Crystal	Symmetry	Case	Method	Mixing enthalpy [meV per atom]	Regular solution parameter Ω [eV per shared site]	Density ρ [g/cm³]	Unit-cell volume increase over the Vegard value [%]
Zn1.5Ni1.5V2O8	Cmce	disordered solid solution	r²SCAN+U	0.5	0.009	4.88	-0.1